DFT results

antifluorite Mg2C by r2SCAN → isochoric specific heat at 298 K 0.971 J/(g K)
triclinic MgTiO3 (P-1) by r2SCAN → isochoric specific heat at 298 K 0.745 J/(g K)
Sm2O3 (C2/m) by r2SCAN → isochoric specific heat at 298 K 0.298 J/(g K)
monoclinic NaAlW2O8 (C2/c) by r2SCAN → isochoric specific heat at 298 K 0.399 J/(g K)
ZnHfN2 (P3m1) by r2SCAN → isochoric specific heat at 298 K 0.286 J/(g K)
tetragonal TaO(AsO4) (P4/n) by r2SCAN → isochoric specific heat at 298 K 0.371 J/(g K)
monoclinic LaSbO4 (P2_1/c) by r2SCAN → isochoric specific heat at 298 K 0.355 J/(g K)
M-TbTaO4 by r2SCAN → isochoric specific heat at 298 K 0.281 J/(g K)
rhombohedral Rb6OBr4 (R-3c) by r2SCAN+rVV10 → isochoric specific heat at 298 K 0.316 J/(g K)
tetragonal CdIn2GeN4 (I-42m) by r2SCAN → isochoric specific heat at 298 K 0.321 J/(g K)
monoclinic Pu(SeO3)2 (P2_1/c) by r2SCAN → isochoric specific heat at 298 K 0.347 J/(g K)
hexagonal KZnAs (P-6m2) by r2SCAN+rVV10 → isochoric specific heat at 298 K 0.399 J/(g K)
monoclinic Cu2NiO2 (C2/c) by r2SCAN+U → isochoric specific heat at 298 K 0.464 J/(g K)
Ba2FeS3 (Pnma) by r2SCAN+rVV10 → isochoric specific heat at 298 K 0.330 J/(g K)
monoclinic Ba3Er2Cu2PtO10 (C2/m) by r2SCAN → isochoric specific heat at 298 K 0.303 J/(g K)
monoclinic NaYP2O7 (P2_1) by r2SCAN → isochoric specific heat at 298 K 0.642 J/(g K)
rhombohedral BaSn4(PO4)6 (R-3) by r2SCAN → isochoric specific heat at 298 K 0.480 J/(g K)
trigonal La3Ga5SiO14 (P3) by r2SCAN → isochoric specific heat at 298 K 0.425 J/(g K)
Bi2MgTe4 (R-3m) by r2SCAN+rVV10 → isochoric specific heat at 298 K 0.179 J/(g K)
tetragonal ZnBr2 (I4_1/acd) by r2SCAN+rVV10 → isochoric specific heat at 298 K 0.319 J/(g K)
BaSbF7 (P-1) by r2SCAN → isochoric specific heat at 298 K 0.477 J/(g K)
monoclinic BaTi2O5 (C2) by r2SCAN → isochoric specific heat at 298 K 0.490 J/(g K)
CuNiP2O7 (C2) by r2SCAN+U → isochoric specific heat at 298 K 0.610 J/(g K)
orthorhombic Y2Si2O7 (Pnma) by r2SCAN → isochoric specific heat at 298 K 0.542 J/(g K)
monoclinic OsSbTe (P2_1/c) by r2SCAN → isochoric specific heat at 298 K 0.162 J/(g K)
trigonal Ba3Sb2 (P-3m1) by r2SCAN+rVV10 → isochoric specific heat at 298 K 0.188 J/(g K)
monoclinic GeNb2O6 (Cc) by r2SCAN → isochoric specific heat at 298 K 0.487 J/(g K)
monoclinic BaMg2Al2N4 (Cm) by r2SCAN → isochoric specific heat at 298 K 0.548 J/(g K)
half-Heusler TbNiSb (F-43m) by r2SCAN → isochoric specific heat at 298 K 0.212 J/(g K)
orthorhombic Nd2TiO5 by r2SCAN → isochoric specific heat at 298 K 0.377 J/(g K)
VB2O4 (C2/c) by r2SCAN+U → isochoric specific heat at 298 K 0.679 J/(g K)
triclinic CuSb6O8(SO4)2 (P-1) by r2SCAN+rVV10 → isochoric specific heat at 298 K 0.410 J/(g K)